Computed values

DFT-r2SCAN gives TaTiZn4 (Pmmm, #47) a density of states within about 0.2 eV of the Fermi level of 0.546 states/eV per atom, a Drude plasma energy (mean over directions) of 3.249 eV and a resistivity times mean free path, ρλ (mean over directions) of 17.24 10⁻¹⁶ Ω m².